First-principles data

PET-OMAD-S (machine-learned potential) predicts that the (11-20) TaS surface (P-6m2) (8.2 Å thick layer) has a γ_surf of 1.32 J m-2.

PBE gives SiGe₃O₈ (C2) an electron effective mass m* of 0.52 m₀.

r²SCAN gives the (010) surface of TiTaAl4 (Amm2) (5.8 Å film) a mean density of states in a window of roughly ±0.2 eV centred on EF of 0.533 states/eV per atom.

HSE06 predicts that the (11-20) GaAlNP surface (P3m1) (10.6 Å thick layer) has an ionization potential (IP) of 5.51 eV.

LDA predicts that the (101) Li₂PdH₄ surface (I4/mmm) (7.4 Å thick layer) has an EA of 3.93 eV.

MACE-MPA-0 (machine-learned potential) predicts that Ti5CN4 (I4/m) has a compression modulus of 273 GPa.

PBEsol gives the (001) surface of C54 TiSi2 (Fddd) (10.6 Å film) an average nearest-neighbor distance ⟨dNN⟩ of 2.514 angstrom, an extent of the slab's atomic coordinates along the surface normal of 8.530 angstrom and a minimum interatomic distance of 2.492 angstrom.

r²SCAN predicts that the (001) surface of rutile TiO2 (P42/mnm) (5.9 Å film) has a calculated direct band gap of 3.143 eV. In the lab, bulk TiO2 (rutile, P42/mnm) shows a smallest direct gap of 3.2 eV.

PBEsol predicts that Cs₂PbCdBrCl₅ (Pmmm) has a mean atomic volume of 32.6 A^3/atom.

PBEsol gives the (11-20) TaVN₂ surface (P-6m2) (5.7 Å thick layer) a mean density of states in a window of roughly ±0.2 eV centred on EF of 0.526 states/eV per atom, a spin polarization near the Fermi level of -5.68 % and a max. atomic spin moment ms of 0.480 μ_B.

r²SCAN gives TiNbRu₄Al₂ (R-3m) (remark: doubtful: it includes the strain energy of another functional's geometry) a formation energy of -0.80 eV per atom.

PBE+D3(BJ) gives the (010) CdP₂ surface (Pna2₁) (11.0 Å thick layer) an ionization potential (IP) of 4.87 eV.

rev-vdW-DF2 gives a sheet of 1T-PtS2 (P-3m1) (2 layers) an average nearest-neighbor distance ⟨dNN⟩ of 2.398 angstrom, a vertical distance between the top and bottom atoms of 7.473 angstrom and an average spacing between neighboring layers of 4.993 angstrom.

r²SCAN gives a (111)-oriented film of Fe (~7 Å thick, outermost Fe replaced by Ru) a magnetization M of 2.44 μB per atom.

SevenNet-0 (machine-learned potential) predicts that the (11-20) WC-type WN surface (10.0 Å thick layer) has a γ_surf of 1.03 J m-2.

MACE-MPA-0 (machine-learned potential) gives high-temperature clinoenstatite (MgSiO₃) a formation energy of -2.97 eV per atom. When MgSiO3 (enstatite, Pbca) is measured, the formation enthalpy is -1546.8 kJ/mol (298 K).